Simulation summary

Sc2MnRh3 [P-3m1]
functional: r2SCAN meta-GGA
total magnetic moment per atom: 0.76 μ_B/atom

AgV6O15 [Cm]
functional: r²SCAN+U
total magnetic moment per atom: 0.05 μ_B/atom

α-silver(II) sulfate [C2/c]
functional: r2SCAN meta-GGA
total magnetic moment per atom: 0.00 μ_B/atom

HfCr2Pt9 [P4/mmm]
functional: r2SCAN meta-GGA
total magnetic moment per atom: 0.50 μ_B/atom

NbMnSi [P4/nmm]
functional: r2SCAN meta-GGA
total magnetic moment per atom: 0.73 μ_B/atom

Ce4Pu3O12 [P-1]
functional: r²SCAN+U
total magnetic moment per atom: 0.84 μ_B/atom

Na2CrMoO4 [P2/m]
functional: r²SCAN+U
total magnetic moment per atom: 0.00 μ_B/atom

GdIr3B2 [P6/mmm]
functional: r2SCAN meta-GGA
total magnetic moment per atom: 1.22 μ_B/atom

KNpCl5 [C2/c]
functional: r²SCAN+rVV10
total magnetic moment per atom: 0.00 μ_B/atom

VNi4Al3 [P4/mmm]
functional: r2SCAN meta-GGA
total magnetic moment per atom: 0.00 μ_B/atom

CrAm2TaO6 [C2/m]
functional: r²SCAN+U
total magnetic moment per atom: 1.10 μ_B/atom

Y12Al7As [I4/mcm]
functional: r2SCAN meta-GGA
total magnetic moment per atom: 0.05 μ_B/atom

Zr2FeGe2 [C2/m]
functional: r2SCAN meta-GGA
total magnetic moment per atom: 0.00 μ_B/atom

MnSnSe4 [C2/m]
functional: r²SCAN+rVV10
total magnetic moment per atom: 0.50 μ_B/atom

TiCrGe [I4/mmm]
functional: r2SCAN meta-GGA
total magnetic moment per atom: 0.00 μ_B/atom

TiNiIn [P-62m]
functional: r2SCAN meta-GGA
total magnetic moment per atom: 0.21 μ_B/atom